Computed values

According to RPBE, the indium-lithium pair (In_Ge–Li_i) in diamond-cubic Ge (space group Fd-3m) (C_3v configuration in the 0 charge state, lattice constants fixed at measured values) has an average Li–Ge bond length (3 bonds of the defect Li, 64-site supercell, single k-point) of 2.577 angstrom.